Computed values

Q: What does GGA-PBEsol give for ZrSi$_2$O$_6$ in C2/m (remark: without LO-TO splitting)?
A: The highest zone-center phonon frequency is 917 cm⁻¹.

Task: estimate the r²SCAN result for Zr$_5$Mo in C2/m (+2.4% biaxial strain in the (001) plane, other dimensions held) (remark: without LO-TO splitting).
Answer: highest zone-center phonon frequency 185 cm⁻¹

Q: What does MACE-MPA-0 (machine-learned potential) give for Pb$_5$Se$_3$Te$_2$ in Immm (remark: without LO-TO splitting)?
A: The highest zone-center phonon frequency is 161 cm⁻¹.

Task: estimate the r2SCAN+D3(BJ) result for HfTiSe2Te2 in P2/m (+2% uniaxial strain along [010]) (remark: without LO-TO splitting).
Answer: highest zone-center phonon frequency 246 cm⁻¹

Q: What does PET-MAD-S 1.6 (machine-learned potential) give for orthorhombic PtSi (remark: without LO-TO splitting)?
A: The highest zone-center phonon frequency is 382 cm⁻¹.

Task: estimate the vdW-DF2 result for HfPdGe in F$\bar{4}$3m (on the lattice of TiPdGe) (remark: without LO-TO splitting).
Answer: highest zone-center phonon frequency 207 cm⁻¹

Q: What does GGA-PBEsol give for Sr$_2$CrNbO$_6$ in C2/m (at 4 GPa) (remark: not the ground state; without LO-TO splitting)?
A: The highest zone-center phonon frequency is 825 cm⁻¹.

Q: What does r²SCAN give for RbSr$_2$TaO$_5$ in Immm (remark: without LO-TO splitting)?
A: The highest zone-center phonon frequency is 707 cm⁻¹.